{"formula": "NaFe(PO4)F", "sg": "Pbcn", "xc": "r²SCAN+U", "shortest P–O distance [angstrom]": 1.50, "shortest Fe–O distance [angstrom]": 1.91, "shortest Fe–F distance [angstrom]": 1.96, "shortest Na–O distance [angstrom]": 2.34}
{"formula": "Ca3N6NpSc2", "sg": "C2/m", "xc": "DFT (r2SCAN)", "shortest Np–N distance [angstrom]": 2.18, "shortest Sc–N distance [angstrom]": 2.29, "shortest Ca–N distance [angstrom]": 2.47}
{"formula": "GeIr2Se5", "sg": "P2/m", "xc": "r²SCAN+rVV10", "shortest Ge–Se distance [angstrom]": 2.39, "shortest Ir–Se distance [angstrom]": 2.43}
{"formula": "Ca2Pt3Y", "sg": "Cmmm", "xc": "DFT (r2SCAN)", "shortest Y–Pt distance [angstrom]": 2.92, "shortest Ca–Pt distance [angstrom]": 2.99}
{"formula": "CsI4InZn", "sg": "P2_1/m", "xc": "r²SCAN+rVV10", "shortest Zn–I distance [angstrom]": 2.59, "shortest In–I distance [angstrom]": 3.36, "shortest Cs–I distance [angstrom]": 3.74}
{"formula": "RbNaGa2Cl8", "sg": "R-3", "xc": "r²SCAN+rVV10", "shortest Ga–Cl distance [angstrom]": 2.18, "shortest Na–Cl distance [angstrom]": 2.79, "shortest Rb–Cl distance [angstrom]": 3.54}
{"formula": "BaTcO4I", "sg": "C2/m", "xc": "r²SCAN+rVV10", "shortest Tc–O distance [angstrom]": 1.70, "shortest Ba–O distance [angstrom]": 2.68, "shortest Ba–I distance [angstrom]": 3.44}
{"formula": "Na2Ni2O6Te", "sg": "C2/m", "xc": "r²SCAN+U", "shortest Te–O distance [angstrom]": 1.94, "shortest Ni–O distance [angstrom]": 2.07, "shortest Na–O distance [angstrom]": 2.37}
{"formula": "YbBe13", "sg": "Fm-3c", "xc": "DFT (r2SCAN)", "minimum Be–Be interatomic distance [angstrom]": 2.14, "shortest Yb–Be distance [angstrom]": 2.99}
{"formula": "As4CuZr2", "sg": "P-4m2", "xc": "DFT (r2SCAN)", "shortest Cu–As distance [angstrom]": 2.39, "minimum As–As interatomic distance [angstrom]": 2.66, "shortest Zr–As distance [angstrom]": 2.83}
{"formula": "CoO8S2", "sg": "C2/m", "xc": "r²SCAN+U+rVV10", "shortest S–O distance [angstrom]": 1.42, "shortest Co–O distance [angstrom]": 1.88}
{"formula": "AsBeK", "sg": "Pnma", "xc": "DFT (r2SCAN)", "shortest Be–As distance [angstrom]": 2.20, "shortest K–Be distance [angstrom]": 3.27}
{"formula": "Cu4RhZn5", "sg": "P4/mmm", "xc": "DFT (r2SCAN)", "shortest Cu–Zn distance [angstrom]": 2.52, "shortest Rh–Zn distance [angstrom]": 2.57}
{"formula": "Si2H2S3", "sg": "P-421c", "xc": "r²SCAN+rVV10", "shortest Si–H distance [angstrom]": 1.47, "shortest Si–S distance [angstrom]": 2.14}
{"formula": "AlHfMo", "sg": "Imma", "xc": "DFT (r2SCAN)", "minimum Mo–Mo interatomic distance [angstrom]": 2.63, "minimum Al–Al interatomic distance [angstrom]": 2.65, "shortest Hf–Al distance [angstrom]": 3.08}
{"formula": "ordered Ba1.5Ca0.5LaCu3O7", "sg": "Cmm2", "xc": "DFT (r2SCAN)", "shortest Cu–O distance [angstrom]": 1.83, "shortest Ca–O distance [angstrom]": 2.43, "shortest La–O distance [angstrom]": 2.47, "shortest Ba–O distance [angstrom]": 2.73}